Computed values

At the r2SCAN+rVV10 level, a threefold-coordinated Ge with two Si and one Ge neighbours and an unpaired dangling bond, near SiO₂ on relaxed Si₀.₅Ge₀.₅(001) (0.5 Å into the Si0.5Ge0.5 from interface 2, total charge 0, reaction: Ge• + HCl → Ge-Cl + H) (remark: one path at one site in one model; the released atom ends up bonded, not free; not checked against measurements) shows an EIS − E(DB⁰) − E(HCl, gas) of 0.28 eV and a FS energy referenced to the separated reactants, neutral dangling bond and gas-phase HCl of -0.42 eV.

According to LC-ωPBE, a threefold-coordinated Ge with two Si and one Ge neighbours and an unpaired dangling bond, near SiO₂ on relaxed Si₀.₇₅Ge₀.₂₅(001) (0.9 Å into the Si0.75Ge0.25 from interface 1, total charge 0, reaction: Ge• + HCl → Ge-Cl + H) (remark: one path at one site in one model; the released atom ends up bonded, not free; an end point may not be fully relaxed; the path dips below its start; not checked against measurements) has an EIS − E(DB⁰) − E(HCl, gas) of 1.10 eV.

At the r2SCAN level, a Ga DB backed by three As atoms near the GaAs(110)/HfO₂ interface (1.0 Å into the GaAs from interface 2, the lower (110) face of GaAs against HfO2, total charge 0, reaction: Ga• + HCl → Ga-Cl + H) (remark: one path at one site in one model; the released atom ends up bonded, not free; not checked against measurements) shows an EIS − E(DB⁰) − E(HCl, gas) of 1.03 eV, a ΔETS vs. DB⁰ + HCl(g) of 1.21 eV and a FS energy referenced to the separated reactants, neutral dangling bond and gas-phase HCl of -0.04 eV.